Task: estimate the optB88-vdW//rev-vdW-DF2 result for the reaction NiCp(NO)* → Ni(Cp)* + NO* on Si-terminated NiSi2(111) precovered with 5.2 I per nm² (cell cross-section 1.15 nm^2) (remark: the same calculation in rev-vdW-DF2 missed its lab check on clean surfaces' barriers).
Answer: energy of the transition state relative to the gas-phase reactant -0.34 eV

Task: estimate the LC-ωPBE-D3(BJ)/SMD//B3LYP-D4 result for the aqueous Si-Si cleavage reaction between HF and the Si(OH)3-SiH2F cluster model of silicon (3 additional explicit waters, etchant concentration 1 mol/L, associative mechanism, alternative to the lowest-energy path located) (remark: this method missed its lab check).
Answer: Gibbs energy barrier at 25 °C (largest rise from the reactants or any minimum reached first) 94.6 kJ/mol

Task: estimate the r2SCAN with semicore states result for a Zn atom (bonded to 4 O at 1.91 to 2.09 Å) in In-Zn-O in the amorphous phase (In:Zn at. ratio 1:2) (undefected host, quenched structure no. 3) (remark: such values missed their lab check; a learned potential made the glass).
Answer: quadrupole coupling C_Q of ⁶⁷Zn 26.9 MHz

Q: What does r2SCAN give for an O atom (bonded to 3 In and 1 Zn; 3.92 Å from the defect) at interstitial H (charge -1; as a hydroxyl; nearest metals In at 2.4 Å, In at 2.7 Å, In at 2.7 Å, In at 3.3 Å and In at 3.4 Å) in In-Zn-O in the amorphous phase (In:Zn at. ratio 2:1) (remark: such values missed their lab check; a learned potential made the glass; it may ionize in a larger cell; metals trap two of the electrons, and in HSE06 such forms are almost never as stable as charge +1)?
A: The quadrupole coupling C_Q of ¹⁷O is -0.93 MHz and the field-gradient asymmetry η is 0.23.

Task: estimate the r2SCAN result for vacancy-assisted Be migration in aluminum [Fm-3m] (replacing aluminum, with an aluminum-site vacancy as its partner) (remark: not checked against measurements).
Answer: migration barrier (in all three dimensions) 0.59 eV, top of the highest hop in which the guest moves (above the lowest guest-vacancy pair) 0.59 eV and solute-vacancy binding energy (positive if they attract) -0.01 eV

Task: estimate the PBEsol result for silver at the symmetric [-111] tilt boundary Σ7 (321) of bcc molybdenum (solute coverage 1.08 atoms/nm²) (remark: the same calculation in r2SCAN missed its lab check).
Answer: segregation energy from its most stable site in bulk Mo (negative if bound) (most stable site) -0.76 eV

Task: estimate the r2SCAN result for In at the P site near the interface of pseudomorphic In0.5Ga0.5As on an InP(001) substrate (InP side of interface 1, depth 5.2 Å, 4 In first neighbours) (remark: one site in one model; shallow levels aren't counted).
Answer: stable charge across the gap of In0.5Ga0.5As 0.00 e

Q: What does optB88-vdW on rev-vdW-DF2 geometries give for an ordered monolayer of the sulfonic acid C8H18O3S (R-SO3H → RSO3* + ½ H2, R = octyl) on adsorbate-free RuAl(110) (grafting density 3.99 molecules/nm², 1 per simulation cell) (remark: not checked against measurements; r2SCAN+rVV10's magnetism here may be an artefact; noisy by about 0.05 eV)?
A: The work function of the uncoated surface is 4.92 eV.

Task: estimate the r2SCAN+rVV10 result for a w-Al0.67Sc0.33N(0001) capacitor (W(110) electrodes, shorted, V = 0) (8 cation planes thick, ordered alloy with zigzag chains of the rarer cation, bcc W strained to fit the film, abrupt single-domain model, with 2/3 N added for each outermost cation at its top interface, polarized toward the top interface, planes counted from the interface that the polarization points away from) (remark: not checked against measurements).
Answer: density of states at the Fermi level in cation plane 7 0.0036 per eV per cation and density of states at the Fermi level in cation plane 8 0.029 per eV per cation

Task: estimate the LC-ωPBE-D3(BJ)/SMD//B3LYP-D4 result for acid-promoted Si-C bond cleavage of SiF3-CH2NH2 by H3O⁺ in aqueous solution, a cluster model for as-deposited and plasma-treated low-k dielectrics (3 additional explicit H₂O, etchant at 1 mol L⁻¹, associative reaction path) (remark: this method missed its lab check).
Answer: Gibbs energy of the reactant complex relative to the separated reactants (25 °C) -11.8 kJ/mol, Gibbs energy of the first transition state relative to the separated reactants (2 Si-O bonds form, 25 °C) 3.4 kJ/mol, Gibbs energy of the intermediate relative to the separated reactants (adduct, 25 °C) -34.0 kJ/mol, Gibbs energy of the second transition state relative to the separated reactants (Si-C breaks and H transfer, 25 °C) 82.9 kJ/mol and Gibbs energy of the product complex relative to the separated reactants (25 °C) -138.5 kJ/mol

Q: What does ωB97X-D3(BJ) give for gaseous Ru(acac)2(cod)⁺ (doublet, cation of: bis(acetylacetonato)(1,5-cyclooctadiene)ruthenium)?
A: The zero-point energy is 11.316 eV.

Q: What does r2SCAN give for F-43m BAs containing 5.7×10²⁰ cm⁻³ of Si_B defects (1.56% of B sites) (periodically repeated neutral dopants, lattice constants fixed at the undoped r2SCAN values, no SOC) (remark: the same calculation in HSE06 missed its lab check)?
A: The Fermi level above the valence band edge is 1.513 eV, the optical effective mass of the electrons is 0.334 m_e and the unscreened plasma energy is 1.53 eV.